Simulation summary

compound  space group  case  functional  remark  result
tetragonal BaAgSn(100)  P4/nmm, tetragonal  d_slab = 12.2 Å  PBEsol+SOC  doubtful  density of states within about 0.2 eV of the Fermi level 0.558 states/eV per atom
tetragonal AgAlSe2  P4_2/m, tetragonal  substitutional Si on the Al site (SiAl), 1 out of 8  DFT-LDA  -  net spin moment of the cell 1 μB; largest spin moment on one atom 0.266 μB
cubic perovskite SrSiO3  -  substitutional Y on the Sr site (YSr), 1 out of 8  DFT (PBEsol)  doubtful  net spin moment of the cell 0.406 μB; largest spin moment on one atom 0.023 μB
hexagonal Mg6ZnIn2  P-62m, hexagonal  neutral antisite In on the Mg sublattice (InMg) (13-fold site), 27-atom supercell, elemental reference states  DFT (PBEsol)  -  defect formation energy 0.25 eV
monoclinic Bi6SeS5Te3  Cm, monoclinic  -  rev-vdW-DF2  -  hole mass (harmonic mean over directions) 0.501 m_e; energy of mixing from Bi2Se2Te and Bi2S2Te in the R3m structure -1.979 meV/atom
monoclinic SnGe8Si3  Cm, monoclinic  -  HSEsol  -  calculated widest gap near the Fermi level 0.632 eV; calculated gap between filled and empty levels 0.632 eV
monoclinic Ga3AlP3As  Pm, monoclinic  substitutional Sn on the Al site (SnAl), 1 out of 4  r2SCAN meta-GGA  -  lattice constant a 6.418 Å; lattice constant b 3.934 Å; lattice constant c 6.747 Å; mean distance from the doped site to its 4 nearest neighbours 2.575 Å; change in volume per atom 1.810 %
trigonal TlCrVI6  P312, trigonal  -  TASK  -  calculated band gap 0.30 eV
monoclinic W2ReS3Se3  Cm, monoclinic  -  HSE06+D3(BJ)  doubtful: it includes the strain energy of another functional's geometry  energy of formation -0.62 eV per atom
rhombohedral Sb2STe2  R-3m, rhombohedral  two-dimensional (2D) nanosheet, 1-layer-thick film  HSE06+D3  -  ionization potential 5.25 eV
monoclinic ZrS2Br2  C2/m, monoclinic  two-dimensional (2D) nanosheet, 1-layer-thick film  HSE06+BSE  -  binding energy of the lowest direct exciton 1.611 eV; energy of the lowest bright exciton 1.948 eV
rhombohedral AgInSe2  R-3m, rhombohedral  substitutional Co on the Ag site (CoAg), 1 out of 7  PET-OMat-S (machine-learned potential)  -  substitution energy 0.74 eV
monoclinic HfAsO4F  C2/m, monoclinic  neutral F vacancy (VF), 28-atom supercell, elemental reference states  SevenNet-0 (machine-learned potential)  doubtful  defect formation energy 3.37 eV
tetragonal LiUN2(001)  I4_1/amd, tetragonal  d_slab = 8.3 Å  HSE06 hybrid DFT  doubtful: it includes the strain energy of another functional's geometry  surface energy 0.85 J/m²
rhombohedral RhCu5(10-10)  R32, rhombohedral  d_slab = 5.1 Å  HSE12  doubtful: it includes the strain energy of another functional's geometry  surface energy 1.66 J/m²
trigonal SrMgO2  P3_121, trigonal  -  HSEsol  -  calculated band gap 4.81 eV